Computed values

Calculations on an O atom (bonded to 2 In and 1 Ga; 3.98 Å from the defect) at an O vacancy (charge +2; the missing O was bonded to 1 In, 2 Ga and 1 Zn; nearest metals Zn at 2.4 Å, Ga at 2.5 Å, In at 2.8 Å, Ga at 2.9 Å and Ga at 3.5 Å) in a-In–Ga–Zn–O with cation ratio In:Ga:Zn = 3:2:1 with r2SCAN (remark: such values missed their lab check; a learned potential made the glass) yield a nuclear quadrupole coupling constant C_Q of ¹⁷O of 2.13 MHz and an electric field gradient asymmetry parameter of 0.51.

With LAK on r2SCAN geometries, we obtain for an O atom (bonded to 2 In and 1 Ga; 2.66 Å from the defect) at interstitial H (charge -1; as H on metal; nearest metals Ga at 1.6 Å, In at 1.9 Å, Ga at 2.9 Å, Ga at 3.3 Å and In at 3.6 Å) in amorphous oxide of In and Ga in the atomic ratio 1:2 (remark: such values missed their lab check; a learned potential made the glass; usually not the lowest form at this charge) a nuclear quadrupole coupling constant C_Q of ¹⁷O of 3.30 MHz.

Calculations on an O atom (bonded to 3 Ga; 3.67 Å from the defect) at interstitial H (charge +1; as a hydroxyl; nearest metals In at 2.4 Å, In at 2.4 Å, In at 3.0 Å, Ga at 3.1 Å and Ga at 3.1 Å) in amorphous oxide of In and Ga in the atomic ratio 2:1 with HSE06 on r2SCAN geometries (remark: such values missed their lab check; a learned potential made the glass) yield a nuclear quadrupole coupling constant C_Q of ¹⁷O of 5.09 MHz.

Calculations on an O atom (bonded to 2 Ga and 2 Zn at 1.86 to 2.16 Å) in amorphous oxide of Ga and Zn in the atomic ratio 2:1 (quenched, defect-free, sample ID 3) with r2SCAN with semicore states (remark: such values missed their lab check; a learned potential made the glass) yield a nuclear quadrupole coupling constant C_Q of ¹⁷O of 2.95 MHz.

Calculations on an O atom (bonded to 3 Ga at 1.86 to 1.87 Å) in amorphous oxide of In and Ga in the atomic ratio 1:5 (quenched, defect-free, sample ID 3) with r2SCAN with semicore states (remark: such values missed their lab check; a learned potential made the glass) yield a nuclear quadrupole coupling constant C_Q of ¹⁷O of 6.00 MHz.

Calculations on an O atom (of a hydroxyl; neighbours Zn at 2.05 Å (which has 4 O), In at 2.21 Å (5 O), In at 2.26 Å (4 O); H at 0.975 Å; 0.97 Å from the defect) at interstitial H (charge -1; as a hydroxyl; nearest metals Zn at 2.5 Å, Zn at 2.6 Å, Zn at 2.6 Å, In at 2.7 Å and In at 2.8 Å) in amorphous oxide of In and Zn in the atomic ratio 2:1 with HSE06 on r2SCAN geometries (remark: such values missed their lab check; a learned potential made the glass; it may ionize in a larger cell; metals trap two of the electrons, and in HSE06 such forms are almost never as stable as charge +1) yield a nuclear quadrupole coupling constant C_Q of ¹⁷O of -6.45 MHz and an electric field gradient asymmetry parameter of 0.62.

With r2SCAN, we obtain for an O atom (bonded to 3 Ga; 3.31 Å from the defect) at an O vacancy (charge 0; the missing O was bonded to 3 Ga and 1 Zn; nearest metals Ga at 1.4 Å, Ga at 1.8 Å, Zn at 2.6 Å, Ga at 2.8 Å and Ga at 3.5 Å) in amorphous oxide of Ga and Zn in the atomic ratio 5:1 (remark: such values missed their lab check; a learned potential made the glass; includes a lasting rearrangement of the glass) a nuclear quadrupole coupling constant C_Q of ¹⁷O of 4.89 MHz and an electric field gradient asymmetry parameter of 0.75.

With LAK on r2SCAN geometries, we obtain for an O atom (bonded to 1 In, 1 Ga and 1 Zn; 3.68 Å from the defect) at interstitial H (charge +1; as a hydroxyl; nearest metals Ga at 2.5 Å, In at 2.7 Å, In at 2.9 Å, Zn at 3.1 Å and Ga at 3.1 Å) in amorphous In-Ga-Zn oxide (In:Ga:Zn = 2:3:1) (remark: such values missed their lab check; a learned potential made the glass) a nuclear quadrupole coupling constant C_Q of ¹⁷O of 4.46 MHz.